Computed values

| compound | space group | case | theory | remark | result |
|---|---|---|---|---|---|
| SiHMe3 adsorbed on hydroxylated monoclinic HfO2(-111), with 2.3 terminal OH and 2.3 bridging OH per nm² | - | coverage 0.76 per nm², intact | RPBE-D3//r²SCAN+rVV10 | not checked against measurements | adsorption energy (negative if bound) -0.72 eV |
| bare (0001) face of ruthenium | - | reaction [C5H7O2]* + MoCl5 → Cl* + [C5H7O2]MoCl4* at a full inhibitor layer of acetylacetone (enol) (bound by Hacac → C5H7O2* + ½ H2; 2.5 per nm²), 1.57 nm² cell | optB88-vdW//r²SCAN+rVV10 | not checked against measurements; from a constrained structure, not a true saddle; the top may be a constrained point on the way into the layer | transition-state energy (relative to the separated reactants) -1.24 eV |
| adsorbate-free Al (111) facet | - | O atom (in ClMoO2; bonded to Mo, and to Al of the surface; one of 2 alike) of the adsorbed product of the step MoO2Cl2 → MoO2Cl* + Cl*, coverage 0.91 per nm² | RPBE ΔSCF on r²SCAN+rVV10 geometries | its lab check passed, but had no case like this; not fully relaxed in its magnetic state; the product may have lower forms | core-level O 1s binding energy (from the Fermi level, calibrated to one measured line) 529.78 eV |
| unsupported monoclinic θ-Al₂O₃(001) film (C2/m, 5 cation layers) | - | indexed on a 11.8 × 2.9 × 5.6 Å cell, bare | r²SCAN+rVV10 | not checked against measurements | mean bond length in cation layer 1 (counted from the face with the higher vacuum level) 1.777 Å; mean bond length in cation layer 2 (counted from the face with the higher vacuum level) 1.835 Å; mean bond length in cation layer 3 (counted from the face with the higher vacuum level) 1.857 Å; mean bond length in cation layer 4 (counted from the face with the higher vacuum level) 1.816 Å; mean bond length in cation layer 5 (counted from the face with the higher vacuum level) 1.800 Å |
| amorphous In-Ga oxide (In:Ga = 1:5) | - | O atom (neighbours Ga at 1.81 Å (which has 3 O), Ga at 1.89 Å (4 O), In at 2.36 Å (6 O); 2.26 Å from the defect) at an O vacancy (charge +1; the missing O was bonded to 3 Ga; nearest metals Ga at 1.7 Å, Ga at 1.9 Å, Ga at 2.3 Å, In at 3.5 Å and Ga at 3.7 Å) | LAK on r²SCAN geometries | a learned potential made the glass; this form is never the stable one in HSE06 | net s spin on the atom (in its PAW sphere) 0.004 electrons; net p spin on the atom (in its PAW sphere) 0.089 electrons |
| gas-phase reaction AlMe2(SH) → AlMe2 + SH | - | - | ωB97M-V//PBE0-D3(BJ) | not checked against measurements | bond dissociation enthalpy at 298 K 418.6 kJ/mol; Gibbs energy of reaction at 298 K and 1 bar 376 kJ/mol; Gibbs energy of reaction at 500 K and 1 bar 347 kJ/mol; Gibbs energy of reaction at 700 K and 1 bar 318 kJ/mol |
| rock-salt Al₀.₆₇Sc₀.₃₃N doped with 12.5 at.% In (cation basis) | - | stress-free, one quasi-random Al26Sc16In6N48 cell | HSE06 on r²SCAN+rVV10 geometries | this method missed its lab check | calculated band gap (counting any defect levels) 2.8 eV |
| ZrRuP | Pnma | r2SCAN structure, axes b < a < c | LAK | - | mean Fermi velocity 3.08 ×10⁵ m/s |
| monoclinic ZrO2 | P21/c | vacancy of O next to a vacancy of Zr, charge -1, spin 1/2, on the O site with 3 Zr at a mean 2.09 Å, about C1 symmetry, nucleus: Zr with 7 O at 2.02 to 2.29 Å, 2.15 Å from the atom with the most spin | HSE06 | this charge is never the stable one; the isotropic part is numerically unsure by about 3 MHz; the isotropic part lacks core polarization | principal ⁹¹Zr hyperfine value (smallest in size) 11.5 MHz; principal ⁹¹Zr hyperfine value (middle in size) 12.6 MHz; principal ⁹¹Zr hyperfine value (largest in size) 14.5 MHz |
| adsorbate-free Rh (111) facet | - | C atom (bonded to 2 H, C and S) of intact adsorbed EtSH, coverage 1.01 per nm² | PBEsol ΔSCF on r²SCAN+rVV10 geometries | not checked against measurements; at best metastable, as a reacted form is lower | core-level C 1s binding-energy shift (relative to C bonded to 2 H, C and S in gaseous EtSH, after adding the adsorbate-free surface's work function) -1.33 eV |
| Al₀.₈₃Sc₀.₁₇N:Y (8.33 cat%), layered hexagonal structure with the layers fixed flat | - | stress-free, one quasi-random Al36Sc8Y4N48 cell | r2SCAN | not checked against measurements | energy relative to the wurtzite phase 162.7 meV per formula unit |
| Σ = 13 (510)[001] symmetrical tilt grain boundary decorated with carbon in face-centred cubic Cu | - | interstitial, 1.02 solute atoms per nm² | LAK + Landauer transport | the same calculation in r2SCAN missed its lab check on pure metals' clean boundaries; may not be converged | specific resistance added to the clean boundary's 0.136 fΩ m²; specific resistance 0.251 fΩ m²; mean electron reflection probability 22.1 %; Landauer conductance per area 0.8780 ×10¹⁵ S/m² |
| Ti-doped antipolar orthorhombic Pbca Hf₀.₅Zr₀.₅O₂ with 6.25% of the cation sites occupied by Ti | - | clamped to the polar phase's (111) plane at -1% biaxial strain, in its own lowest orientation, one quasi-random Hf15Zr15Ti2O64 cell | PBEsol | not checked against measurements | shortest edge of the pseudocubic cell 4.976 Å; middle edge of the pseudocubic cell 5.028 Å; longest edge of the pseudocubic cell 5.204 Å |
| Te-doped rutile TiO₂ (1 Te replacing Ti in 16 formula units) | - | stress-free, space group Fmm2 | r²SCAN+rVV10 | not checked against measurements; its symmetry isn't settled | share of O in the valence band edge 0.56; share of Ti in the valence band edge 0.23; share of Te in the valence band edge 0.21; share of Ti in the conduction band edge 0.95; share of O in the conduction band edge 0.05 |
| Σ21 (4-21)[11-2] symmetric tilt grain boundary in fcc Ag | - | - | r2SCAN | this method missed its lab check | grain boundary energy 0.502 J/m²; excess volume per area 0.28 Å |
| amorphous In-Ga-Zn oxide (In:Ga:Zn = 3:1:1) | - | O atom (bonded to 4 In at 2.13 to 2.39 Å), defect-free, quenched sample 4 | HSE06 on r²SCAN geometries | such values missed their lab check; a learned potential made the glass | quadrupole coupling C_Q of ¹⁷O 1.21 MHz |